Calculated properties

When fcc copper is calculated with r2SCAN+rVV10, the E_form is 0.00 eV per atom.
When Ge2NiU2(11-2) in No. 12 is calculated with r2SCAN meta-GGA, the work function φ is 3.61 eV.
When La2OSb in No. 129 is calculated with r2SCAN, from the Fermi surface, the ⟨ω_p⟩ is 3.21 eV.
When Li2VF4 in Imma is calculated with r2SCAN meta-GGA, the E_form is -3.11 eV per atom.
When Ge2NdNiRu in No. 129 is calculated with r2SCAN meta-GGA, the E_form is -0.70 eV per atom.
When MoTa3(110) in No. 71 is calculated with r2SCAN meta-GGA, the work function φ is 4.24 eV.
We ran r2SCAN meta-GGA on ordered BeTe0.6Se0.4 in No. 5 (temperature: 300) and found that its κ_L along the highest-κ direction at 300 K (r2SCAN, BTE) is 37.69 W/(m K), its isotropic average of the lattice thermal conductivity tensor at 300 K without isotopic disorder (phonon Boltzmann equation, r2SCAN meta-GGA) is 50.14 W/(m K), its four-phonon contribution to the total scattering rate of heat-carrying phonons at 300 K (BTE, r2SCAN) is 5.4 %, its cutoff MFP giving half of the total lattice thermal conductivity at 300 K by the BTE with the r2SCAN meta-GGA is 187.8 nm, its lattice thermal conductivity along the a axis at 300 K from the Boltzmann transport equation with r2SCAN is 34.76 W/(m K) and its r2SCAN lattice thermal conductivity κ_L in the b direction at 300 K from the phonon Boltzmann equation is 33.80 W/(m K).
We ran r2SCAN+rVV10 on In2MgS2Se2 in No. 166 and found that its energy separation to the next conduction band at the CBM is 1.16 eV, its minimum splitting between the top two valence bands near the VBM is 0.00 eV, its smallest principal effective mass of holes is 1.88 m_e, its hole effective mass in the heaviest direction is 25.94 m_e, its absolute VBM offset between spin channels is 0.00 eV and its energy separation between the highest and second-highest valence bands at the VBM k-point is 0.21 eV.
When Ga10O16Zn in No. 160 is calculated with Boltzmann equation in the hybrid HSE06, the relative weight of the Wigner coherence term in κ_lat at 300 K (BTE with the HSE06 hybrid functional) is 7.59 %, the max/min LTC anisotropy at 300 K (DFT-HSE06 + BTE) is 1.03, the lowest directional lattice thermal conductivity at 300 K from the Boltzmann transport equation with HSE06 is 12.55 W/(m K), the average phonon broadening relative to mode frequency at 300 K from the BTE with the HSE06 hybrid functional is 1.71 % and the orientation-averaged phonon thermal conductivity at 300 K calculated with the HSE06 hybrid functional is 12.7 W/(m K).
When Ba3GeO4 in No. 31 is calculated with r2SCANh, the theoretical band-gap energy is 3.55 eV.
We ran r2SCAN meta-GGA on ScVO3 in Ibca and found that its V/N is 11.1 Å^3/atom.
When In2Pd8Sb(112) in No. 123 is calculated with r2SCAN meta-GGA, the surface energy σ is 1.34 J m-2.
We ran r2SCAN meta-GGA on Zn4TeS3 in R3m and found that its V/N is 21.7 Å^3/atom.
When O6Pa2Pr in No. 164 is calculated with HSE06 hybrid DFT (remark: 4f levels left out), the theoretical band-gap energy is 0.00 eV.
We ran an independent-particle absorption spectrum (r2SCAN+U, shifted to HSE06's gap) on FeVO4 in Cmcm (gap: HSE06, wavelength: 193, thickness: 500) and found that its theoretical blueshift of the optical absorption onset from the electronic band gap is 0.21 eV, its refractive index n (λ = 193 nm) is 2.16 and its optical birefringence at 193 nm is 0.367.
We ran r2SCAN meta-GGA on MoZn3 in No. 221 and found that its total magnetic moment per atom is 0.00 μB per atom.